DFT results

Compound & Symmetry & Case & Functional & Remark & Result & expt. \\
\hline
orthorhombic Ag2GeS3(100) surface & Cmc21 & 17.5 Å thin film & DFT-PBEsol & - & average nearest-neighbor distance ⟨d_NN⟩ 2.295 angstrom; extent of the slab's atomic coordinates along the surface normal 15.49 angstrom; minimum nearest-neighbour distance 2.176 angstrom & - \\
trigonal ordered Sn0.2Si0.8C & P3m1 & boron-on-silicon substitution (site 3 of 4), 1 in every 12 substituted & DFT-PBEsol & - & unit-cell edge length a 3.143 angstrom; lattice parameter c 13.02 angstrom; mean dopant-site bond length (CN = 4) 1.772 angstrom; volumetric strain based on volume per atom -2.318 % & - \\
Hf5N5O2 & C2/m & - & DFT-r2SCAN & - & unit-cell edge length a 10.35 angstrom; unit cell dimension b 3.051 angstrom; lattice parameter c 9.062 angstrom; D_calc 11.98 g/cm^3; average nearest-neighbor distance ⟨d_NN⟩ 2.160 angstrom; angle β between the conventional lattice vectors a and c 105.5 ° & - \\
monoclinic MoNb2WTa2C3N3 & Cm & - & DFT-r2SCAN & - & D(E) averaged from about 0.4 eV below to about 0.4 eV above E_F 0.290 states/eV per atom; excess enthalpy over a mechanical mixture of P31m Ta2WNb3C3N3 and P31m Ta2WMo3C3N3 -18.22 meV atom⁻¹ & - \\
trigonal SnTiS2Se2 & P3m1 & - & r2SCAN+D3(BJ) & - & unit-cell edge length a 3.623 angstrom; lattice parameter c 12.04 angstrom & - \\
hexagonal zinc telluride & P63mc & neutral zinc monovacancy (site 2 of 2), 32-atom simulation cell, Te-rich chemical potentials & DFT-r2SCAN & doubtful: it includes the strain energy of another functional's geometry & E_f 1.28 eV & - \\
monoclinic Nb2VTaO10 & Pm & - & DFT-PBE & - & enthalpy of formation -2.55 eV atom⁻¹ & - \\
hexagonal Ga2CuInO4 & P-6m2 & phosphorus-on-oxygen substitution (next to 1 Cu and 3 Ga), 1 in every 16 substituted & AM05 & doubtful & M_tot per cell 0.373 μ_B; max. atomic spin moment m_s 0.081 μ_B & - \\
monoclinic Ge2BiSb3Te8 & Cm & nanosheet, 1-layer & r2SCAN+rVV10 & doubtful & IP 4.73 eV & - \\
monoclinic ordered Ge0.75Si0.25(100) surface & C2/m & H-terminated 13.0 Å slab & DFT-r2SCAN & - & surface energy γ relative to the bulk crystal and gas-phase H2 0.295 J/m^2 & - \\
Hf2GeSi3 & C2 & - & DFT-PBE & doubtful: it includes the strain energy of another functional's geometry & enthalpy of formation -0.47 eV atom⁻¹ & - \\
monoclinic Ga3InPSb3 & Pm & - & DFT-PBEsol & - & mean interatomic distance between gallium and its 4 nearest neighbouring atoms 2.599 angstrom; mean interatomic distance between indium and its 4 nearest neighbouring atoms 2.707 angstrom & - \\
orthorhombic ordered Ti0.5Zr0.5(100) surface & Pmmn & 7.6 Å thin film & PET-MAD-S 1.6 (machine-learned potential) & - & surface energy σ 1.89 J/m^2 & - \\
tetragonal PbZnPdRu(110) surface & P4mm & 6.8 Å thin film & r2SCAN+SOC & doubtful: it includes the strain energy of another functional's geometry & surface energy σ 0.84 J/m^2 & - \\
orthorhombic ordered Zr0.25Ti0.75N & Cmmm & neutral boron in an interstitial position, 32 atoms per supercell, pure elements as reference & DFT-PBE & - & E_f 4.11 eV & - \\
monoclinic WNbSi4(010) surface & P21/m & 4.6 Å thin film & DFT-PBEsol & - & D(E) averaged from about 0.2 eV below to about 0.2 eV above E_F 0.789 states/eV per atom & - \\
monoclinic ordered Sb2Se1.5Te1.5 & C2/m & - & HSEsol & doubtful: the step to a band edge, which was taken from another method's bands, may not hold here & theoretical E_gap 0.00 eV & Sb2Se1.5Te1.5 (alloy): optical gap 0.09 eV (optical properties) \\
orthorhombic Ti2PbSrO6 & Pmm2 & neutral oxygen self-interstitial, supercell of 30 atoms & DFT-PBE & - & theoretical widest DOS gap near the Fermi level E_F 2.202 eV; theoretical energy separation between the highest filled and lowest empty states 2.202 eV & Pb0.5Sr0.5TiO3 (alloy): optical gap 3.55 eV (film) \\
monoclinic AlInBN3 & Cm & silicon-on-nitrogen substitution (site 1 of 6), doped with 16.7% silicon & DFT-PBEsol & - & theoretical energy separation between the highest filled and lowest empty states 0.000 eV & - \\
hexagonal PbMg5(10-10) surface & P-62m & 19.3 Å thin film & DFT-PBEsol & - & theoretical E_gap 0.00 eV & - \\
rhombohedral Co3IrGeSi3 & R3 & - & DFT-PBEsol & - & unit-cell edge length a 6.378 angstrom; lattice parameter c 7.915 angstrom & - \\
trigonal AlGaNP(11-20) surface & P3m1 & 5.2 Å thin film & WC & - & electron affinity χ 4.07 eV & - \\
rutile titanium(IV) oxide(110) surface & - & 13.0 Å thin film & PBEsol+U & doubtful: it includes the strain energy of another functional's geometry & surface energy σ 0.86 J/m^2 & TiO2 (rutile, P42/mnm): mean surface energy 2.2 J/m² (surface enthalpy) \\
Bi2ScSbTe6 & - & gallium-on-bismuth substitution (site 2 of 2) in a sheet, 1 in every 4 substituted & HSEsol & - & theoretical widest DOS gap near the Fermi level E_F 1.215 eV; theoretical energy separation between the highest filled and lowest empty states 1.215 eV & - \\